Calculated properties

Q: What does rev-vdW-DF2 give for the surface reaction cyclo[CH2CH2CH2CHCH](ads) → cyclo[CH2CH2CHCHCH](ads) + H(ads) on Ir(211)?
A: The carbon-hydrogen distance in the activated complex (bond being broken) is 1.47 Å, the magnitude of the imaginary frequency at the transition state in the rigid-slab approximation is 727 cm-1, the net charge on the adsorbate at the saddle point (Bader partitioning) is 0.03 e and the ZPE correction to the forward barrier is -0.10 eV.

Task: estimate the rev-vdW-DF2 result for the reaction Ru(Cp)* + O* → Ru(cyclo[CCHCHCHCH])* + OH* on Ru(0001).
Answer: carbon-hydrogen distance in the activated complex (bond being broken) 1.51 Å, H-O bond length in the transition state (forming bond) 1.18 Å, magnitude of the imaginary frequency at the transition state in the rigid-slab approximation 1276 cm-1, net charge on the adsorbate at the saddle point (Bader partitioning) -0.73 e and ZPE correction to the forward barrier -0.18 eV

Q: What does rev-vdW-DF2 give for the reaction CH3CH2CH2* → CH3CH2CH* + H* on Ru/Si-terminated CsCl-type RuSi(110)?
A: The carbon-hydrogen distance in the activated complex (bond being broken) is 1.61 Å, the magnitude of the imaginary frequency at the transition state in the rigid-slab approximation is 766 cm-1, the net charge on the adsorbate at the saddle point (Bader partitioning) is -0.80 e and the ZPE correction to the forward barrier is -0.13 eV.

Task: estimate the rev-vdW-DF2 result for the bond-breaking step that turns adsorbed CH3CH2CH2C into adsorbed CH3CH2CHC plus hydrogen adatom on N/Ti-terminated TiN(100).
Answer: carbon-hydrogen distance in the activated complex (bond being broken) 1.87 Å, magnitude of the imaginary frequency at the transition state in the rigid-slab approximation 220 cm-1, net charge on the adsorbate at the saddle point (Bader partitioning) -0.48 e and ZPE correction to the forward barrier -0.14 eV

Task: estimate the rev-vdW-DF2 result for the loss of one H atom from adsorbed CH3C(C)(CH3)NH2 to the Co(0001) surface, leaving CH3C(C)(CH2)NH2* and H* (remark: the barrier may be too low, as DFT didn't follow the whole path).
Answer: carbon-hydrogen distance in the activated complex (bond being broken) 1.61 Å, magnitude of the imaginary frequency at the transition state in the rigid-slab approximation 696 cm-1, net charge on the adsorbate at the saddle point (Bader partitioning) -0.66 e and ZPE correction to the forward barrier -0.17 eV

Q: What does rev-vdW-DF2 give for HCHO* → HCO* + H* on the Si-terminated Mo3Si(110) surface?
A: The carbon-hydrogen distance in the activated complex (bond being broken) is 1.90 Å, the magnitude of the imaginary frequency at the transition state in the rigid-slab approximation is 164 cm-1, the net charge on the adsorbate at the saddle point (Bader partitioning) is -1.12 e and the ZPE correction to the forward barrier is -0.16 eV.

Q: What does rev-vdW-DF2 give for the reaction CH3* → CH2* + H* on Si-terminated TaSi2(10-12)?
A: The carbon-hydrogen distance in the activated complex (bond being broken) is 1.73 Å, the magnitude of the imaginary frequency at the transition state in the rigid-slab approximation is 969 cm-1, the net charge on the adsorbate at the saddle point (Bader partitioning) is -1.08 e and the ZPE correction to the forward barrier is -0.13 eV.

Task: estimate the rev-vdW-DF2 result for the reaction MoH2Cp2* → MoH2(cyclo[CCHCHCHCH])(Cp)* + H* on Mo(110) precovered with 6.8 O per nm² (1.75 nm² surface supercell).
Answer: carbon-hydrogen distance in the activated complex (bond being broken) 1.56 Å, magnitude of the imaginary frequency at the transition state in the rigid-slab approximation 1091 cm-1 and net charge on the adsorbate at the saddle point (Bader partitioning) -1.34 e

Q: What does rev-vdW-DF2 give for the surface reaction CH3CH(CH2)CH3* → CH3C(CH2)CH3* + H* on the Al-terminated γ-TiAl(110) surface?
A: The carbon-hydrogen distance in the activated complex (bond being broken) is 1.60 Å, the magnitude of the imaginary frequency at the transition state in the rigid-slab approximation is 955 cm-1, the net charge on the adsorbate at the saddle point (Bader partitioning) is -0.89 e and the ZPE correction to the forward barrier is -0.17 eV.

Task: estimate the rev-vdW-DF2 result for Rh(acac)3(ad) → Rh(CH3C(O)CHC(CH2)O)(acac)2(ad) + H(ad) at the rhodium (211) surface (acac: acetylacetonate).
Answer: carbon-hydrogen distance in the activated complex (bond being broken) 1.44 Å, magnitude of the imaginary frequency at the transition state in the rigid-slab approximation 691 cm-1, net charge on the adsorbate at the saddle point (Bader partitioning) -0.50 e and ZPE correction to the forward barrier -0.20 eV

Q: What does rev-vdW-DF2 give for the reaction Ti(CH3)2Cp2* → Ti(cyclo[CCHCHCHCH])(CH3)2(Cp)* + H* on Si-terminated C54-TiSi2(111) precovered with 17.6 Ti per nm² (1.82 nm² cell) (remark: the program warned about an electronic state; the barrier may be too low, as DFT didn't follow the whole path)?
A: The carbon-hydrogen distance in the activated complex (bond being broken) is 1.44 Å, the magnitude of the imaginary frequency at the transition state in the rigid-slab approximation is 941 cm-1, the net charge on the adsorbate at the saddle point (Bader partitioning) is -2.84 e and the ZPE correction to the forward barrier is -0.09 eV.

Task: estimate the rev-vdW-DF2 result for the reaction CH2CHC* → CHCHC* + H* on Si-terminated NiSi2(111).
Answer: carbon-hydrogen distance in the activated complex (bond being broken) 1.56 Å, magnitude of the imaginary frequency at the transition state in the rigid-slab approximation 1300 cm-1, net charge on the adsorbate at the saddle point (Bader partitioning) -2.06 e and ZPE correction to the forward barrier -0.19 eV

Task: estimate the rev-vdW-DF2 result for the decomposition of surface-bound cyclopentadienyl into an adsorbed CCHCHCHCH ring and one hydrogen adatom on the aluminum-terminated (110) face of Al3Ta.
Answer: carbon-hydrogen distance in the activated complex (bond being broken) 1.59 Å, magnitude of the imaginary frequency at the transition state in the rigid-slab approximation 871 cm-1, net charge on the adsorbate at the saddle point (Bader partitioning) -1.88 e and ZPE correction to the forward barrier -0.20 eV

Q: What does rev-vdW-DF2 give for the bond-breaking step that turns adsorbed CH2C into adsorbed CHC plus hydrogen adatom on Ni/Si-terminated NiSi(111)?
A: The carbon-hydrogen distance in the activated complex (bond being broken) is 1.90 Å, the magnitude of the imaginary frequency at the transition state in the rigid-slab approximation is 740 cm-1, the net charge on the adsorbate at the saddle point (Bader partitioning) is -2.52 e and the ZPE correction to the forward barrier is -0.20 eV.

Q: What does rev-vdW-DF2 give for the reaction Ir(acac)3* → Ir(CH3C(O)CHC(CH2)O)(acac)2* + H* on Al/Ir-terminated IrAl(110) (acac: acetylacetonate)?
A: The carbon-hydrogen distance in the activated complex (bond being broken) is 1.38 Å, the magnitude of the imaginary frequency at the transition state in the rigid-slab approximation is 596 cm-1, the net charge on the adsorbate at the saddle point (Bader partitioning) is -0.50 e and the ZPE correction to the forward barrier is -0.12 eV.

Task: estimate the rev-vdW-DF2 result for the loss of one H atom from adsorbed CH3CCHC to the Ni(111) surface, leaving CH2CCHC* and H*.
Answer: carbon-hydrogen distance in the activated complex (bond being broken) 1.56 Å, magnitude of the imaginary frequency at the transition state in the rigid-slab approximation 917 cm-1, net charge on the adsorbate at the saddle point (Bader partitioning) -0.76 e and ZPE correction to the forward barrier -0.14 eV

Task: estimate the rev-vdW-DF2 result for the reaction CH3CCH* → CH3CC* + H* on Si-terminated CoSi2(111) (remark: a much lower path may exist).
Answer: carbon-hydrogen distance in the activated complex (bond being broken) 1.45 Å, magnitude of the imaginary frequency at the transition state in the rigid-slab approximation 1075 cm-1, net charge on the adsorbate at the saddle point (Bader partitioning) -1.52 e and ZPE correction to the forward barrier -0.19 eV

Q: What does rev-vdW-DF2 give for the decomposition CH3C(CH)O* → CH3C(C)O* + H* over MnP-structured RhSi (011), Si termination, axes b < a < c?
A: The carbon-hydrogen distance in the activated complex (bond being broken) is 1.64 Å, the magnitude of the imaginary frequency at the transition state in the rigid-slab approximation is 768 cm-1, the net charge on the adsorbate at the saddle point (Bader partitioning) is -1.54 e and the ZPE correction to the forward barrier is -0.16 eV.

Q: What does rev-vdW-DF2 give for the bond-breaking step that turns adsorbed C2H5 into adsorbed C2H4 plus hydrogen adatom on Al/Co-terminated CoAl(110)?
A: The carbon-hydrogen distance in the activated complex (bond being broken) is 1.44 Å, the magnitude of the imaginary frequency at the transition state in the rigid-slab approximation is 744 cm-1, the net charge on the adsorbate at the saddle point (Bader partitioning) is -0.58 e and the ZPE correction to the forward barrier is -0.10 eV.

Q: What does rev-vdW-DF2 give for the reaction Ni(iPr-amd)2* → Ni(CH3CH(CH3)NC(CH3)NC(CH3)CH3)(iPr-amd)* + H* on Ni-terminated δ-Ni2Si(100) (axes b < a < c) (iPr-amd: N,N'-diisopropylacetamidinate) (remark: the barrier may be too low, as DFT didn't follow the whole path)?
A: The carbon-hydrogen distance in the activated complex (bond being broken) is 1.70 Å, the magnitude of the imaginary frequency at the transition state in the rigid-slab approximation is 446 cm-1, the net charge on the adsorbate at the saddle point (Bader partitioning) is -0.16 e and the ZPE correction to the forward barrier is -0.17 eV.

Q: What does rev-vdW-DF2 give for the reaction Mo((CH3)3CN)* → Mo(CH3C(CH2)(CH3)N)* + H* on Si-terminated Mo5Si3(110)?
A: The carbon-hydrogen distance in the activated complex (bond being broken) is 1.51 Å, the magnitude of the imaginary frequency at the transition state in the rigid-slab approximation is 974 cm-1, the net charge on the adsorbate at the saddle point (Bader partitioning) is -0.16 e and the ZPE correction to the forward barrier is -0.17 eV.

Task: estimate the rev-vdW-DF2 result for the reaction Co(Me-amd)* → Co(CH3NC(CH3)NCH2)* + H* on Co/Si-terminated CoSi(100) (Me-amd: N,N'-dimethylacetamidinate) (remark: the barrier may be too low, as DFT didn't follow the whole path).
Answer: carbon-hydrogen distance in the activated complex (bond being broken) 1.48 Å, magnitude of the imaginary frequency at the transition state in the rigid-slab approximation 773 cm-1, net charge on the adsorbate at the saddle point (Bader partitioning) -0.86 e and ZPE correction to the forward barrier -0.13 eV

Q: What does rev-vdW-DF2 give for C2H4* → CH2CH* + H* on the Mo/Si-terminated (110) surface of tetragonal MoSi2?
A: The carbon-hydrogen distance in the activated complex (bond being broken) is 1.76 Å, the magnitude of the imaginary frequency at the transition state in the rigid-slab approximation is 787 cm-1, the net charge on the adsorbate at the saddle point (Bader partitioning) is -1.64 e and the ZPE correction to the forward barrier is -0.14 eV.

Task: estimate the rev-vdW-DF2 result for the reaction Ir(EtCp)* → Ir(cyclo[C(CHCH3)CHCHCHCH])* + H* on Si-terminated IrSi(011) (axes b < a < c) (remark: the barrier may be too low, as DFT didn't follow the whole path).
Answer: carbon-hydrogen distance in the activated complex (bond being broken) 1.66 Å, magnitude of the imaginary frequency at the transition state in the rigid-slab approximation 495 cm-1, net charge on the adsorbate at the saddle point (Bader partitioning) -0.71 e and ZPE correction to the forward barrier -0.17 eV

Task: estimate the rev-vdW-DF2 result for the reaction Ni(iPr-amd)2* → Ni(CH3CH(CH3)NC(CH3)NC(CH3)CH3)(iPr-amd)* + H* on Al/Ni-terminated NiAl(110) precovered with 21.9 Ni per nm² (1.64 nm² cell, iPr-amd: N,N'-diisopropylacetamidinate) (remark: the barrier may be far too high, as the path may not begin at the reactant's lowest pose; the surface itself rearranges).
Answer: carbon-hydrogen distance in the activated complex (bond being broken) 1.65 Å, magnitude of the imaginary frequency at the transition state in the rigid-slab approximation 836 cm-1, net charge on the adsorbate at the saddle point (Bader partitioning) -0.25 e and ZPE correction to the forward barrier -0.15 eV

Q: What does rev-vdW-DF2 give for CH3NCH2* → CH3NCH* + H* on the Si-terminated NbSi2(10-12) surface?
A: The carbon-hydrogen distance in the activated complex (bond being broken) is 1.68 Å, the magnitude of the imaginary frequency at the transition state in the rigid-slab approximation is 944 cm-1, the net charge on the adsorbate at the saddle point (Bader partitioning) is -1.69 e and the ZPE correction to the forward barrier is -0.17 eV.

Q: What does rev-vdW-DF2 give for the loss of one H atom from adsorbed CH3NH2 to the W(110) surface, leaving CH2NH2* and H*?
A: The carbon-hydrogen distance in the activated complex (bond being broken) is 1.47 Å, the magnitude of the imaginary frequency at the transition state in the rigid-slab approximation is 1052 cm-1, the net charge on the adsorbate at the saddle point (Bader partitioning) is -0.27 e and the ZPE correction to the forward barrier is -0.17 eV.